First-principles data

[HISS] θ-Al2O3 [C2/m], vacancy of Al, on the Al site with 4 O neighbours at a mean 1.77 Å, net spin 1 μB at charge -2 and 0 μB at charge -3 (remark: an unsure charge correction; this method missed its lab check): transition level above valence band (-2/-3) = 3.09 eV, transition level below conduction band (-2/-3) = 4.75 eV
[r2SCAN+rVV10] GeH4 adsorbed on Ge(100)-(2×1), with one H on each dimer atom, coverage 0.78 per nm², intact: deformation energy of the surface = 0.00 eV, deformation energy of the adsorbate = 0.00 eV, interaction energy of the deformed adsorbate and surface = -0.21 eV, nonlocal dispersion term of the adsorption energy = -0.15 eV, zero-point energy change on adsorption = 0.03 eV, highest harmonic wavenumber of the adsorbate = 2168 cm-1
[PBEsol ΔSCF on r2SCAN+rVV10 geometries] clean RuAl(110) surface, C atom (bonded to H and 2 C, and to Ru of the surface; one of 3 alike) of intact adsorbed Pt(MeCp)Me3, areal coverage of 1.00 per square nanometer (remark: not checked against measurements; partly dissociated, with a bond stretched by over 18%; at best metastable, as a reacted form is lower): core-level C 1s binding-energy shift (relative to C bonded to H, 2 C and Pt in gaseous Pt(MeCp)Me3, a mean over 3 such atoms, after adding the adsorbate-free surface's work function) = -1.48 eV
[DD-r2SCAN] diamond cubic Si [Fd-3m], interstitial N next to interstitial O, net spin 0 μB at charge +1 and 1 μB at charge 0 (remark: one charge is never the lowest (negative U); one vibration describes it poorly; the carrier changes its orbital on the way; such barriers missed their lab check, and real ones can be far lower): classical capture barrier from the configuration-coordinate curves (hole capture at charge 0) = 0.29 eV
[r2SCAN ΔSCF on r2SCAN+rVV10 geometries] Si0.5Ge0.5(100), with OH on each dimer's Si and H on its Ge, on alternate sides of the row, O atom (bonded to 2 Si of the surface) of reacted N2O (split into N2 (with no bond to the surface) and O (on Si)), coverage 0.82 per nm² (remark: not checked against measurements; one random arrangement of the alloy; other products may be lower): core-level O 1s binding-energy shift (relative to O bonded to N in gaseous N2O) = -6.16 eV, initial-state part of the O 1s shift (relative to O bonded to N in gaseous N2O) = -2.72 eV, final-state (screening) part of the O 1s shift (relative to O bonded to N in gaseous N2O) = -3.44 eV
[DD-RSH-CAM] YAG (Y3Al5O12) [Ia-3d, no. 230], silver at an interstitial site (Ag_{i}) (remark: a lower state may be missing; this method missed its lab check on levels): emission width at 300 K (electron capture at charge +2) = 0.76 eV
[HSE06 hybrid DFT] Ni-for-Pt substitution with an adjacent Se vacancy in isolated monolayer 1T-PtSe2: most stable charge with Fermi level in mid gap = 0.00 e, highest stable charge = 1 e, lowest stable charge = -1 e
[harmonic transition-state theory on RPBE//rev-vdW-DF2] CH3C(CH3)NCCH3* → CH3C(CH2)NCCH3* + H* step on the (101) face of Al/Cu-terminated θ-CuAl2: log10 of the forward rate constant in s⁻¹ (200 °C) = 3.9, log10 of the forward rate constant in s⁻¹ (300 °C) = 5.5, log10 of the forward rate constant in s⁻¹ (400 °C) = 6.6, log10 of the backward rate constant in s⁻¹ (300 °C, per site at unit coverages) = 7.8
[r2SCAN ΔSCF on r2SCAN+rVV10 geometries] α-cristobalite SiO2(101) slab with single (Q3) silanols at a coverage of 4.9 nm⁻², N atom (in C8H12HfNO2; bonded to 2 C and Hf) of the adsorbed product of the step O-Hf(C5H5)(NMe2)2* + HCOOH → O-Hf(C5H5)(NMe2)(O2CH)* + HNMe2 (earlier: HfCp(NMe2)3 binds at O-H and loses NMe2 as HNMe2), areal coverage of 0.61 per square nanometer (remark: not checked against measurements; the product may have lower forms): core-level N 1s binding-energy shift (relative to N bonded to 2 C and Hf in gaseous HfCp(NMe2)3, a mean over 3 such atoms) = 0.30 eV, initial-state part of the N 1s shift (relative to N bonded to 2 C and Hf in gaseous HfCp(NMe2)3, a mean over 3 such atoms) = 0.86 eV, final-state (screening) part of the N 1s shift (relative to N bonded to 2 C and Hf in gaseous HfCp(NMe2)3, a mean over 3 such atoms) = -0.56 eV
[ωB97M-V with measured sublimation enthalpies and rev-vdW-DF2's formation energy of the solid] reaction MoOCl4(g) + 4 SiH2I2(g) → MoSi2(s) + SiCl4(g) + SiI2(g) + H2O(g) + 6 HI(g) (remark: this method missed its lab check): reaction enthalpy at 298 K = -0.97 eV
[HSE06 hybrid DFT] w-AlN, manganese substitutional on aluminum (MnAl), charge +1, spin 3/2, about Cs symmetry, nucleus: Al with 4 N at 1.87 to 1.93 Å, 3.15 Å from the atom with the most spin, mean of 2 alike (remark: the isotropic part lacks core polarization): principal ²⁷Al hyperfine value (smallest in size) = 7.89 MHz, principal ²⁷Al hyperfine value (middle in size) = 8.13 MHz, principal ²⁷Al hyperfine value (largest in size) = 10.8 MHz
[r2SCAN+rVV10 with HSE06 band edges] ordered GeSe0.25S0.75 [P-1, no. 2], beryllium substitutional on germanium (BeGe), ordered alloy, Wyckoff site 2i with 3 S neighbors at an average distance of 2.44 Å, chemical potentials of the pure elements (remark: a lower state may be missing; not checked against measurements): formation energy with Fermi level in mid gap = -0.93 eV, most stable charge with Fermi level in mid gap = 0.00 e